compound	space group	theory	E_form [eV per atom]
intermetallic Sc2PdCu	P4/mmm, No. 123	rMS-RPBEl	-0.6
copper lithium iodide (Cu4LiI5)	R-3m, No. 166	r²SCAN	-0.4
Cs4AuCl3	Pm-3m	LDA	-1.6
Ga3In3As4P2	P3m1, No. 156	PET-MAD-S 1.6 (machine-learned potential)	-0.4